DFT results

[r²SCAN] BiAl(BO3)2 (space group R-3c): calculated dE_g/d ln V = -5.22 eV, dE_g/dP = 31.5 meV per GPa, calculated volume deformation potential of the minimum direct band gap = -5.25 eV
[r²SCAN] rhombohedral CuBe₃AlO₅ (space group R3m): calculated dE_g/d ln V = 1.61 eV, dE_g/dP = -7.7 meV per GPa, calculated volume deformation potential of the minimum direct band gap = 1.61 eV
[r²SCAN] rhombohedral CoAlO₃ (space group R32): calculated dE_g/d ln V = -1.64 eV, dE_g/dP = 6.1 meV per GPa, calculated volume deformation potential of the minimum direct band gap = -1.83 eV
[r²SCAN] orthorhombic Ac₂TiO₅ (space group Pna2₁): calculated dE_g/d ln V = -0.37 eV, dE_g/dP = 3.7 meV per GPa, calculated volume deformation potential of the minimum direct band gap = -0.84 eV